Relaxed structures from a DFT study of the reaction SiH4(g) → SiH3* + H* (dissociative adsorption; SiH3 goes to the N rest atom and H to the In adatom) at an adatom and the nearest rest atom (bare In and bare N) on clean InN(000-1)-2×2 with In adatoms

They can include metastable forms and reference structures, such as a clean host or a free molecule. Learned potentials proposed many of the starting structures, and made any amorphous part.

A slab (H22In51N51Si), relaxed in r2SCAN+rVV10 with the first 45 atoms held:
125
Lattice="12.2549 0 0 -6.1275 10.6131 0 0 0 30" pbc="T T F"
H 3.659 0.852 6
H 9.687 2.743 6
H -1.092 3.481 6
H -2.468 4.389 6
H 3.56 6.281 6
H 5.036 7.019 6
H 3.659 7.927 6
H -2.567 9.818 6
H -1.092 10.556 6
N 4.085 0 6.337
N -2.042 3.538 6.337
N 4.085 7.075 6.337
H 10.213 0 6.707
H 1.021 1.769 6.707
H 7.149 1.769 6.707
H 4.085 3.538 6.707
H 1.021 5.307 6.707
H 7.149 5.307 6.707
H -2.043 7.075 6.707
H -5.106 8.844 6.707
H 1.021 8.844 6.707
In 4.085 0 8.457
In 10.213 0 8.457
In 1.021 1.769 8.457
In 7.149 1.769 8.457
In -2.042 3.538 8.457
In 4.085 3.538 8.457
In 1.021 5.307 8.457
In 7.149 5.307 8.457
In -2.043 7.075 8.457
In 4.085 7.075 8.457
In -5.106 8.844 8.457
In 1.021 8.844 8.457
N 2.042 0 9.145
N 8.17 0 9.145
N -1.021 1.769 9.145
N 5.106 1.769 9.145
N 2.042 3.538 9.145
N 8.17 3.538 9.145
N -1.021 5.307 9.145
N 5.106 5.307 9.145
N -4.085 7.075 9.145
N 2.042 7.075 9.145
N -1.021 8.844 9.145
N 5.106 8.844 9.145
In 8.175 0.007 11.299
In 5.102 1.765 11.293
In 11.212 1.771 11.307
In 8.179 3.529 11.314
In 2.051 3.553 11.293
In -1.023 5.301 11.293
In 5.094 5.308 11.314
In -4.081 7.083 11.299
In 2.05 7.066 11.314
In -1.033 8.847 11.314
In 5.104 8.841 11.293
In -4.072 10.596 11.307
N 1.02 1.766 11.917
N 4.091 0.013 12.035
N 7.132 1.769 12.015
N -2.034 3.549 12.035
N 4.091 3.524 12.026
N 1.006 5.305 12.026
N 7.147 5.304 11.953
N -2.034 7.061 12.015
N 4.092 7.088 12.024
N 1.02 8.842 11.953
N 7.133 8.846 12.025
N 4.094 10.601 12.026
In 1.021 1.769 14.038
In 7.148 5.306 14.095
In 1.021 8.844 14.094
In 4.114 0.038 14.2
In 7.109 1.768 14.18
In 4.113 3.499 14.192
In -2.024 3.581 14.2
In 0.973 5.312 14.192
In -2.023 7.041 14.18
In 4.104 7.109 14.189
In 7.101 8.838 14.191
In 4.104 10.569 14.192
N 2.029 0.021 14.77
N 8.169 0 14.774
N -0.997 1.768 14.772
N 2.03 3.516 14.771
N 8.168 3.536 14.776
N 5.106 5.306 14.776
N -4.084 7.074 14.774
N 2.042 7.075 14.776
N -1.021 8.841 14.776
N 5.114 1.77 15.103
N -1.025 5.314 15.104
N 5.103 8.839 15.103
In 1.995 0.079 16.883
In -0.929 1.767 16.886
In 1.996 3.457 16.885
In 8.108 3.639 16.921
In 5.225 5.306 16.921
In 8.112 6.972 16.92
In 1.983 7.178 16.921
In -0.903 8.841 16.921
In 1.981 10.511 16.92
In 5.13 1.768 17.4
In -1.034 5.327 17.401
In 5.093 8.823 17.4
N 10.145 0.123 17.733
N 10.146 3.413 17.732
N 4.01 3.656 17.734
N 1.161 5.301 17.734
N 7.149 5.307 17.682
N -4.967 8.848 17.732
N 1.021 8.844 17.682
N -2.117 10.493 17.73
N 1.021 1.767 17.753
N 7.333 1.768 17.8
N 3.992 6.915 17.799
N -2.136 7.236 17.801
In 9.272 1.768 18.933
In 3.023 5.237 18.934
In -3.107 8.917 18.933
H 1.796 0.423 19.706
H -0.524 1.768 19.71
Si 1.022 1.764 19.659
H 1.793 3.102 19.714
H 1.023 1.754 21.207

A slab (H22In51N51Si), relaxed in r2SCAN+rVV10 with the first 45 atoms held:
125
Lattice="12.2549 0 0 -6.1275 10.6131 0 0 0 30" pbc="T T F"
H 3.659 0.852 6
H 9.687 2.743 6
H -1.092 3.481 6
H -2.468 4.389 6
H 3.56 6.281 6
H 5.036 7.019 6
H 3.659 7.927 6
H -2.567 9.818 6
H -1.092 10.556 6
N 4.085 0 6.337
N -2.042 3.538 6.337
N 4.085 7.075 6.337
H 10.213 0 6.707
H 1.021 1.769 6.707
H 7.149 1.769 6.707
H 4.085 3.538 6.707
H 1.021 5.307 6.707
H 7.149 5.307 6.707
H -2.043 7.075 6.707
H -5.106 8.844 6.707
H 1.021 8.844 6.707
In 4.085 0 8.457
In 10.213 0 8.457
In 1.021 1.769 8.457
In 7.149 1.769 8.457
In -2.042 3.538 8.457
In 4.085 3.538 8.457
In 1.021 5.307 8.457
In 7.149 5.307 8.457
In -2.043 7.075 8.457
In 4.085 7.075 8.457
In -5.106 8.844 8.457
In 1.021 8.844 8.457
N 2.042 0 9.145
N 8.17 0 9.145
N -1.021 1.769 9.145
N 5.106 1.769 9.145
N 2.042 3.538 9.145
N 8.17 3.538 9.145
N -1.021 5.307 9.145
N 5.106 5.307 9.145
N -4.085 7.075 9.145
N 2.042 7.075 9.145
N -1.021 8.844 9.145
N 5.106 8.844 9.145
In 8.175 0.009 11.298
In 5.104 1.765 11.292
In 11.219 1.77 11.312
In 2.048 3.546 11.298
In 8.179 3.526 11.312
In -1.023 5.302 11.292
In 5.093 5.309 11.313
In -4.08 7.084 11.298
In 2.052 7.065 11.313
In -1.035 8.847 11.312
In 5.104 8.84 11.292
In -4.076 10.601 11.312
N 1.019 1.765 11.944
N 7.148 5.304 11.946
N 1.02 8.843 11.945
N 4.092 0.013 12.029
N 7.133 1.769 12.022
N -2.035 3.55 12.028
N 4.094 3.524 12.018
N 1.005 5.307 12.018
N -2.034 7.062 12.019
N 4.093 7.088 12.029
N 7.132 8.844 12.021
N 4.093 10.599 12.022
In 1.021 1.767 14.081
In 7.148 5.305 14.083
In 1.022 8.843 14.082
In 4.106 0.038 14.195
In 7.105 1.769 14.188
In 4.107 3.5 14.184
In -2.021 3.574 14.192
In 0.98 5.306 14.184
In -2.021 7.038 14.184
In 4.106 7.111 14.195
In 7.104 8.843 14.187
In 4.107 10.574 14.188
N 2.039 0.001 14.772
N -1.019 1.767 14.774
N 2.041 3.532 14.762
N 8.169 3.539 14.775
N 5.11 5.305 14.77
N 2.039 7.078 14.769
N 8.168 7.072 14.77
N -1.018 8.843 14.771
N 2.041 10.61 14.771
N 5.106 1.77 15.105
N -1.022 5.307 15.099
N 5.106 8.843 15.108
In 1.978 0.109 16.91
In -0.895 1.766 16.912
In 1.98 3.435 16.9
In 8.11 3.649 16.914
In 5.232 5.3 16.908
In 8.106 6.964 16.909
In 1.972 7.175 16.909
In -0.893 8.846 16.91
In 1.978 10.499 16.909
In 5.103 1.774 17.4
In -1.011 5.31 17.387
In 5.104 8.838 17.403
N 1.024 1.773 17.693
N 7.148 5.307 17.695
N 1.022 8.84 17.695
N 10.137 0.129 17.764
N 7.3 1.768 17.76
N 10.143 3.407 17.77
N 4.005 3.672 17.771
N 1.176 5.301 17.766
N 4.005 6.937 17.77
N -2.117 7.206 17.759
N -4.955 8.843 17.763
N -2.119 10.483 17.762
In 9.186 1.765 18.907
In 3.07 5.305 18.906
In -3.062 8.841 18.905
H 0.676 3.052 19.927
H -0.277 5.216 20.68
Si 0.697 4.134 20.938
H 2.077 4.776 20.906
H 0.539 3.616 22.322

A slab (H22In51N51Si), relaxed in r2SCAN+rVV10 with the first 45 atoms held:
125
Lattice="12.2549 0 0 -6.1275 10.6131 0 0 0 30" pbc="T T F"
H 3.659 0.852 6
H 9.687 2.743 6
H -1.092 3.481 6
H -2.468 4.389 6
H 3.56 6.281 6
H 5.036 7.019 6
H 3.659 7.927 6
H -2.567 9.818 6
H -1.092 10.556 6
N 4.085 0 6.337
N -2.042 3.538 6.337
N 4.085 7.075 6.337
H 10.213 0 6.707
H 1.021 1.769 6.707
H 7.149 1.769 6.707
H 4.085 3.538 6.707
H 1.021 5.307 6.707
H 7.149 5.307 6.707
H -2.043 7.075 6.707
H -5.106 8.844 6.707
H 1.021 8.844 6.707
In 4.085 0 8.457
In 10.213 0 8.457
In 1.021 1.769 8.457
In 7.149 1.769 8.457
In -2.042 3.538 8.457
In 4.085 3.538 8.457
In 1.021 5.307 8.457
In 7.149 5.307 8.457
In -2.043 7.075 8.457
In 4.085 7.075 8.457
In -5.106 8.844 8.457
In 1.021 8.844 8.457
N 2.042 0 9.145
N 8.17 0 9.145
N -1.021 1.769 9.145
N 5.106 1.769 9.145
N 2.042 3.538 9.145
N 8.17 3.538 9.145
N -1.021 5.307 9.145
N 5.106 5.307 9.145
N -4.085 7.075 9.145
N 2.042 7.075 9.145
N -1.021 8.844 9.145
N 5.106 8.844 9.145
In 8.175 0.007 11.299
In 5.103 1.765 11.293
In 11.213 1.771 11.307
In 8.179 3.529 11.314
In 2.051 3.552 11.293
In -1.023 5.301 11.293
In 5.094 5.308 11.314
In -4.081 7.083 11.3
In 2.05 7.066 11.314
In -1.033 8.847 11.314
In 5.105 8.841 11.293
In -4.072 10.596 11.307
N 1.02 1.766 11.917
N 4.09 0.013 12.035
N 7.132 1.769 12.015
N -2.034 3.549 12.034
N 4.092 3.524 12.026
N 1.006 5.305 12.025
N 7.147 5.304 11.952
N -2.034 7.061 12.015
N 4.092 7.088 12.024
N 1.02 8.842 11.953
N 7.133 8.846 12.026
N 4.094 10.6 12.025
In 1.022 1.768 14.038
In 7.148 5.306 14.094
In 1.021 8.844 14.095
In 4.113 0.038 14.201
In 7.109 1.768 14.18
In 4.114 3.499 14.192
In -2.024 3.581 14.199
In 0.974 5.312 14.191
In -2.023 7.041 14.18
In 4.104 7.109 14.189
In 7.101 8.839 14.192
In 4.103 10.568 14.191
N 2.029 0.021 14.775
N 8.169 0 14.774
N -0.997 1.767 14.769
N 2.03 3.516 14.769
N 8.168 3.536 14.776
N 5.106 5.306 14.776
N -4.084 7.075 14.773
N 2.042 7.075 14.776
N -1.022 8.842 14.775
N 5.114 1.769 15.104
N -1.024 5.313 15.102
N 5.103 8.838 15.104
In 1.995 0.08 16.889
In -0.929 1.766 16.882
In 1.996 3.457 16.883
In 8.108 3.638 16.921
In 5.226 5.305 16.921
In 8.111 6.971 16.919
In 1.983 7.178 16.921
In -0.902 8.841 16.921
In 1.982 10.511 16.92
In 5.131 1.768 17.402
In -1.033 5.326 17.399
In 5.094 8.821 17.402
N 10.146 0.122 17.732
N 10.146 3.413 17.729
N 4.011 3.655 17.733
N 1.162 5.301 17.732
N 7.149 5.306 17.682
N -4.965 8.847 17.735
N 1.021 8.844 17.682
N -2.117 10.492 17.735
N 1.019 1.77 17.754
N 7.335 1.768 17.802
N 3.992 6.913 17.8
N -2.135 7.233 17.798
In 9.277 1.768 18.933
In 3.022 5.234 18.933
In -3.102 8.908 18.933
H 1.786 0.436 19.716
H -0.533 1.772 19.701
Si 1.015 1.773 19.66
H 1.797 3.108 19.708
H 1.002 1.784 21.208
